DFT results

crystal, symmetry, theory, me* [mₑ]
ordered Al₀.₅Ga₀.₅SiO₃, P31m, HSE, 1.09
PtK₂I₂Br₂, Cmmm, GGA-PBEsol, 0.49